Crystal; Space group; Case; Theory; Surface energy σ [J/m2]
FePd3 (100); I4/mmm, tetragonal; thickness t = 5.8 Å; PBEsol; 2.05
La3GeS2 (11-20); P-3m1, trigonal; thickness t = 6.4 Å; r2SCAN; 1.14